Computed values

formula	space group	case	functional	remark	isotropic ⁸⁹Y hyperfine coupling a [MHz]	axial ⁸⁹Y hyperfine coupling b (A∥ = a + 2b) [MHz]
cubic Y2O3	Ia-3	Ca on Y's site next to Ge on Y's site, charge +1, spin 1/2, on the Y site with 6 O at a mean 2.28 Å and the Y site with 6 O at a mean 2.28 Å, about C1 symmetry, nucleus: Y with 6 O at 2.20 to 2.46 Å, 2.23 Å from the atom with the most spin	DD-PBE0 on HSE06 geometries	the isotropic part lacks core polarization	8.60	0.15